First-principles data

[HSE06 on r²SCAN geometries] amorphous phase of InGaZnO4 (3 K/ps quench), Zn atom (bonded to 4 O at 1.89 to 2.07 Å), quenched sample no. 2, free of defects (remark: such values missed their lab check; a learned potential made the glass): electric quadrupole interaction constant C_Q(⁶⁷Zn) = -23.7 MHz